Computed values

| Crystal | Case | Method | Remark | Stable charge with the Fermi level at the VBM of amorphous La2O3 [e] | Stable charge with the Fermi level at the CBM of amorphous La2O3 [e] |
|---|---|---|---|---|---|
| an O vacancy with added F near the interface of amorphous La2O3 on amorphous SiO2 | 0.5 Å into the amorphous La2O3 from interface 1 | HSE06 | one site in one model; shallow levels aren't counted; includes a wider rearrangement of the stack | 1 | -1 |